First-principles data

According to r²SCAN+rVV10, BaSbSe2F (P4/nmm) has a theoretical direct gap Eg^dir of 0.16 eV and a theoretical energy gap including spin-orbit interaction of 0.06 eV.